Computed values

MgZnO2 (P3m1) (P3m1 order with 33% unlike pairs) was studied in WC (remark: doubtful: it includes the strain energy of another functional's geometry), where its formation enthalpy equals -2.1 eV atom⁻¹. AlIn$_{3}$SbP$_{3}$ (R3m) was studied in MACE-MPA-0 (machine-learned potential), where its formation enthalpy equals -0.2 eV atom⁻¹.